DFT results

When a neutral tellurium vacancy defect (VTe) (site 2 of 8) in CdHgZn6Te8 [No. 8] (supercell of 32 atoms) is calculated with DFT-HSE06, the theoretical widest band gap in the vicinity of the Fermi level is 1.560 eV and the theoretical electronic gap between occupied and empty levels is 1.560 eV. When selenium at the sulfur position (SeS) (site 2 of 3) in La3AgSnS7 [No. 173] (1 out of 14) is calculated with DFT-HSE06, the theoretical widest band gap in the vicinity of the Fermi level is 2.969 eV and the theoretical electronic gap between occupied and empty levels is 2.969 eV. When P substituting for S in FrNa2AsS4 [I-42m] (1 in 16) is calculated with r2SCANh, the theoretical widest band gap in the vicinity of the Fermi level is 1.646 eV, the theoretical electronic gap between occupied and empty levels is 1.646 eV, the total magnetization of the cell is 1 μB and the largest local magnetic moment (spin contribution) is 0.364 μB. We ran DFT-HSE06 on a neutral sodium vacancy defect (VNa) in NaIrS2 [No. 166] (supercell of 28 atoms) and found that its theoretical widest band gap in the vicinity of the Fermi level is 2.118 eV and its theoretical electronic gap between occupied and empty levels is 0.000 eV.